DFT results

| Compound | System | Functional | Remark | Result |
|---|---|---|---|---|
| gas-phase reaction Sc(iPrCp)3 → Sc(iPrCp)2 + iPrCp | - | PBE0-D3(BJ) | - | shortest Sc–C bond distance to the departing ligand in the reactant 2.492 angstrom; longest Sc–C distance to the leaving group in the reactant 2.675 angstrom; Σ(Wiberg-Mayer bond orders) to the leaving ligand 0.96; net charge on the dissociating ligand in the undissociated reactant from Bader analysis -0.61 e; D_e (frozen fragment geometries) 402 kJ/mol |
| vacancy of Se beside a vacancy of Se across the layer in free-standing monolayer 2H-WSe2 | - | r2SCAN+rVV10 | such values missed their lab check | acceptor ionization energy (0/−) 1.46 eV; (0/−) CTL below the CBM 0.24 eV; (0/-1) charge transition level relative to the vacuum level -3.89 eV; (−/2−) CTL above the VBM 2.28 eV; (−/2−) CTL below the CBM -0.58 eV; (-1/-2) charge transition level relative to the vacuum level -3.06 eV |
| third transition state in the aqueous cleavage of the Si-O bond of Si(OH)3-OSi(OH)3 (a cluster model of SiO2) by HF2⁻ with NH4⁺ | 3 further explicit waters, etchant at 1 mol/L, its parts already together, associative path; at this point: Si-O breaks | B3LYP-D4/C-PCM | - | Si-O bond distance (bond to the leaving group) 2.231 angstrom; imaginary frequency magnitude 126 cm⁻¹ |
| diamond (C) | Pt at a substitutional site, charge +2, no free-carrier scattering, 1e20 defects/cm³, 300 K, relaxation-time approximation | PBEsol (partly with r2SCAN force constants) + T-matrix and Boltzmann transport | the same calculation in r2SCAN missed its lab check on dopants that give free carriers; from a small supercell, whose images affect the defect strongly | 50% accumulation frequency of the lattice thermal conductivity 13 THz; Λ_ph at 50% cumulative κ_ph 160 nm |